compound  case  method  remark  ΔBE(Hf 4f7/2) vs. the substrate peak [eV]
bare m-HfO2(-111) surface  surface Hf atom (bonded to 5 O, and to C of the adsorbate; 1.0 Å below the adsorbate-free surface's top heavy atom) beside reacted CF2 (split into CF (on Hf and O) and F (on Hf)), surface coverage 0.76 nm⁻²  PBEsol ΔSCF on r2SCAN+rVV10 geometries  its lab check passed, but had no case like this; other products may be lower; less sure for a transition metal in a compound  -0.07